Simulation summary

| Crystal | Symmetry | System | Method | Result |
|---|---|---|---|---|
| BaTa7O9 | P4/mmm | - | OFR2 | heat of formation -2.39 eV atom⁻¹ |
| Rb3VSeTe3 | R3m | in the unit cell of Rb3NbSeTe3 | LDA | CBM effective mass 1.01 m0 |
| RbMg4Bi3 | P4/mmm | - | HSE03 | theoretical minimum direct band gap 0.956 eV |
| CmS2 | P21/m | - | PBEsol+SOC | net magnetic moment μ 0.00 μB/atom |
| OsRhPtNi | Pmmm | +2.4% (010) biaxial strain | HSE06 | density of states within about 0.2 eV of the Fermi energy 0.816 states/eV per atom; average band velocity magnitude at E_F 6.111 10⁵ m/s |
| CoNiP | P4/nmm | - | WC | density of states within about 0.2 eV of the Fermi energy 0.207 states/eV per atom |
| YScZnIn | P42/mmc | - | PBEsol | density of states within about 0.4 eV of the Fermi energy 0.708 states/eV per atom; ΔE relative to the F-43m configuration 16.87 meV atom⁻¹ |
| Si3CS8 | C2 | - | HSE06 | heat of formation -0.32 eV atom⁻¹ |